Calculated properties

Within CCSD(T)//PBE0-D3(BJ), the gas-phase reaction Te(OH) → Te + OH (remark: not checked against measurements; spin-orbit coupling is treated only roughly) is found to have a bond dissociation enthalpy at 298 K of 244.7 kJ/mol.
A surface O atom (bonded to H and Si, and to B of the adsorbate; donating an H bond to O; level with the adsorbate-free surface's top heavy atom) beside intact adsorbed BF3 on α-cristobalite SiO2(101) with 4.9 single silanols per nm² (coverage 0.61 per nm²) was studied in r2SCAN on r2SCAN+rVV10 geometries, where its Bader charge of O (ground state) equals -1.51 e and its Bader charge of O (with the core hole, counting its charge) equals -1.05 e.
Within r2SCAN ΔSCF, an In atom (neighbours O at 2.15, 2.20, 2.21, 2.22, 2.36 and 2.39 Å; nearest metal In at 3.23 Å) in amorphous oxide of In and Zn in the atomic ratio 1:1 (defect-free, quenched sample 1) (remark: not checked against measurements; a learned potential made the glass) is found to have a core-level In 3d binding-energy shift (relative to its element's mean in the defect-free film) of 0.42 eV.
Within r2SCAN meta-GGA, the Si (diamond cubic) Σ17[001](410) STGB (remark: not checked against measurements) is found to have a work of separation to the crystal's plain, relaxed faces of 2.44 J/m² and a work of cleaving the perfect crystal on the boundary's planes of 3.12 J/m².
Within HSE06 ΔSCF on r2SCAN geometries, an O atom (of a hydroxyl; neighbours In at 2.15 Å (which has 6 O), Zn at 2.25 Å (5 O), In at 2.31 Å (6 O); H at 0.975 Å; 0.97 Å from the defect) at interstitial H (charge -1; as a hydroxyl; nearest metals Ga at 2.7 Å, In at 2.8 Å, In at 2.8 Å, Zn at 2.9 Å and In at 2.9 Å) in amorphous InGaZnO4 (remark: a learned potential made the glass; it may ionize in a larger cell; metals trap two of the electrons, and in HSE06 such forms are almost never as stable as charge +1; without the cell's charged background, about 0.2 eV higher per unit of positive charge) is found to have a core-level O 1s binding-energy shift (relative to its element's mean in the defect-free film) of 0.75 eV.
Ge-doped antipolar orthorhombic Pbca Hf0.5Zr0.5O2 with 3.12% of the cation sites occupied by Ge (stress-free, one quasi-random Zr16Hf15GeO64 cell) was studied in r2SCAN meta-GGA (remark: not checked against measurements), where its shortest edge of the pseudocubic cell equals 5.021 Å, its middle edge of the pseudocubic cell equals 5.073 Å and its longest edge of the pseudocubic cell equals 5.236 Å.
Within PW6B95-D3(BJ)//ωB97X-D3(BJ), the metathesis reaction TaCl5 + Al(C2H5)3 → Ta(C2H5)Cl4 + Al(C2H5)2Cl in the gas phase (remark: not checked against measurements) is found to have a reaction enthalpy at 298 K of -55.2 kJ/mol.
Within r2SCAN+rVV10 in VASP, HfCl4 adsorbed on the chlorine-terminated Si0.5Ge0.5(100) surface with a (2×1) dimer reconstruction and a single Cl on each dimer atom (coverage 0.82 per nm², intact) (remark: not checked against measurements; one random arrangement of the alloy) is found to have an adsorption energy (negative if bound) of -0.37 eV.
Within r2SCAN+rVV10, wurtzite GaN with Lu on 8.33% of the cation sites ((0001) film at +1% biaxial strain, one quasi-random Ga44Lu4N48 cell) (remark: not checked against measurements) is found to have a lattice constant a of 3.253 Å and a lattice constant c of 5.171 Å.
Within r2SCAN-D4//ωB97X-D3(BJ), the gas-phase dissociative ionization e⁻ + NHEt → MeCH=NH⁺ + H + 2 e⁻ (parent molecule: ethylaminyl radical) (remark: not checked against measurements) is found to have a thermochemical threshold energy at 0 K of 10.44 eV.
A Ga atom (bonded to 4 O; to 5 O without the defect; 3.67 Å from the defect) at interstitial H (charge +1; as a hydroxyl; nearest metals In at 2.5 Å, In at 2.8 Å, In at 2.9 Å, In at 3.1 Å and In at 3.1 Å) in a-InGaZnO (In:Ga:Zn = 3:1:1) was studied in HSE06 on r2SCAN geometries (remark: such values missed their lab check; a learned potential made the glass), where its quadrupole coupling C_Q of ⁷¹Ga equals 16.0 MHz.
The N primary knock-on atom (PKA) in Si3N4 (β-Si3N4 structure, off the threefold axes, bonded to 3 Si, 182-atom cell at 0 K, kicked along [-0.28 -0.4 0.68 1], 27° from pointing at a bonded neighbour, on a line that passes 0.5 Å from the N atom 2.8 Å ahead, one trajectory after a recoil of 27.1 eV) was studied in r2SCAN molecular dynamics, where its kinetic energy of the struck atom (at 26.26 fs) equals 5.53 eV, its kinetic energy of the struck atom (at 39.96 fs) equals 2.81 eV, its kinetic energy of the struck atom (at 58.09 fs) equals 1.31 eV, its kinetic energy of the struck atom (at 88.11 fs) equals 0.32 eV, its kinetic energy of the struck atom (at 130.17 fs) equals 0.32 eV and its kinetic energy of the struck atom (at 196.84 fs) equals 0.03 eV.
Within PBEsol ΔSCF on r2SCAN+rVV10 geometries, an N atom (bonded to 3 Si) of intact adsorbed trisilylamine on Mo(110), with half a layer of O in threefold hollows (2×1) (coverage 0.89 per nm²) (remark: its lab check passed, but had no case like this; at best metastable, as a reacted form is lower) is found to have a core-level N 1s binding energy (from the Fermi level, calibrated to one measured line) of 398.16 eV.
the gas-phase dissociative electron attachment e⁻ + BCl3(NMe3) → BCl2(NMe3) + Cl⁻ was studied in ωB97M-V//ωB97X-D3(BJ) (remark: not checked against measurements), where its thermochemical threshold energy at 0 K equals 1.49 eV.
Within r2SCAN meta-GGA, a Sn(Zn) center in zinc-blende ZnS (net spin 1 μB at charge +1 and 0 μB at charge 0) (remark: from an extrapolated curve; such barriers missed their lab check, and real ones can be far lower) is found to have a classical capture barrier from the configuration-coordinate curves (electron capture at charge +1) of 0.32 eV.
wurtzite AlN with Sc on 16.7% of the cation sites ((0001) film at -1% biaxial strain, one quasi-random Al40Sc8N48 cell, uniform polarization reversal through the layered hexagonal structure) was studied in DFT (PBEsol) (remark: not checked against measurements), where its switching barrier equals 364.3 meV per formula unit and its energy of the reversed state relative to the start, with the dopants left in place equals 1.0 meV per formula unit.
CH3CHOH(ads) → CH3CHO(ads) + H(ads) on the Cu(111) surface was studied in harmonic transition-state theory on optB88-vdW//rev-vdW-DF2 (remark: the same calculation in rev-vdW-DF2 missed its lab check on barriers), where its log10 of the forward rate constant in s⁻¹ (200 °C) equals 9.1, its log10 of the forward rate constant in s⁻¹ (300 °C) equals 10.1, its log10 of the forward rate constant in s⁻¹ (400 °C) equals 10.8 and its log10 of the backward rate constant in s⁻¹ (300 °C, per site at unit coverages) equals 4.9.
interstitial N at the coincidence interface of B20 CoSi(001) with Ru(0001) (one solute atom per 0.96 nm², matched at 5:15 surface cells, rotated by 11.6°, Ru strained by 2.5% and -1.4%) was studied in r2SCAN meta-GGA (remark: this method missed its lab check; an idealized interface, with no sites tried inside the Ru; the host has moments that may be an artifact; the interface was relaxed in a higher electronic state; the conductor would break within itself first), where its Rice-Wang change in the work of separation per solute atom (negative if embrittling) (solute on the Ru fracture surface) equals -2.16 eV and its change in the work of separation per area (solute on the Ru fracture surface) equals -0.36 J/m².
Within r2SCAN+rVV10//rev-vdW-DF2, the reaction CH2CHC(O)CHCHCHC* + O* → CH2CHC(O)CHCCHC* + OH* on Rh(111) (remark: the same calculation in rev-vdW-DF2 missed its lab check; the slab's lower magnetic state isn't used) is found to have an activation barrier from the separately adsorbed reactants of 1.65 eV.
Within HSE06+rVV10 on r2SCAN+rVV10 geometries, single Al atom on freestanding monolayer 1H-MoS2 with a V_Mo defect (where it lands, in a periodic sheet of 80 atoms) is found to have a highest filled level relative to the vacuum (on the atom's side) of -6.32 eV and a lowest empty level relative to the vacuum (on the atom's side) of -5.26 eV.
The reaction O-H* + MoO2Cl2 → O-MoOCl2(OH)* at a full inhibitor layer of bis(dimethylamino)dimethylsilane (bound by SiMe2(NMe2)2 + H* → SiC4H12N* + C2H7N; 3.1 per nm²), less one molecule per cell, on amorphous Ta2O5 with 4.7 OH per nm² (1.27 nm² cell, gas at 10 Pa) was studied in transition-state theory on rev-vdW-DF2//r2SCAN+rVV10 (remark: not checked against measurements; one patch of a glass that a learned potential made; other bonds change too; the slab has a lower form; with estimated vibrations), where its log10 of the rate constant of the reaction from the adsorbed state in s⁻¹ (400 °C) equals 7.1.
an isolated pair of neutral Ga and Xe atoms (lowest electronic state found, relative to the separate atoms) was studied in scalar-relativistic Hartree-Fock (remark: not checked against measurements), where its interaction energy (0.7 Å apart) equals 809.4 eV, its interaction energy (0.8 Å apart) equals 494.9 eV, its interaction energy (0.9 Å apart) equals 305.1 eV, its interaction energy (1 Å apart) equals 193.3 eV, its interaction energy (1.1 Å apart) equals 127.1 eV and its interaction energy (1.2 Å apart) equals 86.39 eV.
the polar Pca2₁ phase of ZrO2 with 6.25 cat.% Sc and 6.25 cat.% V (stress-free, one quasi-random Zr28Sc2V2O64 cell, single domain, axis 1 the long one and 3 along the polarization as counted from fluorite) was studied in DFT-LDA (remark: not checked against measurements), where its elastic constant C11 equals 311 GPa, its elastic constant C22 equals 354 GPa, its elastic constant C33 equals 350 GPa, its elastic constant C23 equals 113 GPa, its elastic constant C13 equals 92 GPa and its elastic constant C12 equals 117 GPa.
wurtzite GaN carrying Mg on the cation sublattice at 2.08% site occupancy and O on the anion sublattice at 2.08% site occupancy (stress-free, one quasi-random Ga47MgN47O cell, lowest unconstrained path found for polarization reversal in 48 formula units) was studied in r2SCAN+rVV10 (remark: not checked against measurements), where its switching barrier equals 117.1 meV per formula unit.
Within r2SCAN+SOC + Boltzmann transport with a constant mean free path, SrSn (No. 63) (r2SCAN structure, axes c < a < b) (remark: not checked against measurements) is found to have a transverse orbital magnetoresistance Δρ/ρ (averaged over three axes, with field times mean free path at 100 T nm) of 1.3 %, a transverse orbital magnetoresistance Δρ/ρ (averaged over three axes, with field times mean free path at 1000 T nm) of 42 %, a longitudinal orbital magnetoresistance Δρ/ρ (averaged over three axes, with field times mean free path at 100 T nm) of 0.32 % and a longitudinal orbital magnetoresistance Δρ/ρ (averaged over three axes, with field times mean free path at 1000 T nm) of 7.1 %.
Within r2SCAN+rVV10, the reaction Si-C + H2O → Si-OH + H-C of one molecule with one Si-C bond in amorphous SiOCN with 11% H (modelled as Si40O40N18C10H14) (at one 1.86 Å bond picked as typical, with the attacked Si bonded to 2 O, 1 N and 1 C, and the leaving C to 2 H and 2 Si at angles of 109°, 110° and 112° to the bond) (remark: this method missed its lab check on reaction energies; the glass is a bond-switching model) is found to have a free energy of reaction (each gas at 1 bar, 25 °C) of 0.29 eV, a free energy of reaction (each gas at 1 bar, 400 °C) of 0.91 eV and a free energy of reaction (each gas at 1 bar, 900 °C) of 1.72 eV.
C migration by the vacancy mechanism in α-Al2O3 (R-3c) (path: the lowest for long-range travel, on O's site, paired with a vacancy of O, charge 0) was studied in DFT (PBEsol) (remark: not checked against measurements), where its migration barrier equals 2.81 eV.
Within B3LYP-D4/C-PCM, the third transition state in the aqueous cleavage of the Si-O bond of Si(CH3)(OH)2-OSi(OH)3 (a cluster model of a low-k organosilicate) by HF with H3O⁺ (3 further explicit waters, etchant at 1 mol/L, its parts already together, associative path; at this point: H transfer) is found to have a Si-O distance (bond to the leaving group) of 2.007 Å and a magnitude of the imaginary frequency of 515 cm-1.
The etch step *Al + *OH + HF(g) + NH3(g) → *Al-F + H2O(g) + NH3(g) (HF turning OH into H2O, with NH3 as the proton's relay) on AlN(0001), with OH on three in four of the top Al atoms and H2O on the rest (1.00 nm² cell) was studied in r2SCAN+rVV10 (remark: not checked against measurements; a better way to the gas may need less; other bonds change too; the polar slab has an unscreened field; the surface is metastable, as it has a lower form), where its desorption energy of both gaseous products equals 1.45 eV.
Ce-doped polar orthorhombic (Pca2_1) ZrO2 with Ce on 12.5% of cation sites, the dopants filling adjacent cation planes normal to the polar phase's c axis in turn (stress-free, Zr28Ce4O64 cell, uniform polarization reversal with oxygen crossing the cation planes, through Pbcm) was studied in r2SCAN+rVV10 (remark: not checked against measurements), where its switching barrier equals 129.7 meV per formula unit, its energy of the reversed state relative to the start, with the dopants left in place equals -0.1 meV per formula unit and its spontaneous polarization (half the charge switched along c) equals 71.1 μC/cm².
Within r2SCAN ΔSCF on r2SCAN+rVV10 geometries, a surface Ti atom (bonded to 5 N, and to O of the adsorbate; 0.1 Å below the adsorbate-free surface's top heavy atom) beside intact adsorbed MeOH on TiN(100) (clean surface) (coverage 0.86 per nm²) (remark: its lab check passed, but had no case like this; its calibration, in a metal, may not carry over) is found to have a core-level Ti 2p3/2 binding energy (from the Fermi level, calibrated to one measured line) of 454.89 eV.
Within LC-ωPBE-D3(BJ)/SMD//B3LYP-D4, Si-O cleavage by aqueous HF/HCl in a Si(OH)2F-OSi(OH)3 cluster representing SiO2 (3 further explicit waters, etchant at 1 mol/L, its parts already together, associative path) (remark: this method missed its lab check) is found to have a Gibbs energy barrier at 25 °C (largest rise from the reactants or any minimum reached first) of 41.3 kJ/mol and a log10 of the Eyring rate per bond in s⁻¹ (25 °C, 1 mol/L of preassociated etchant) of 5.6.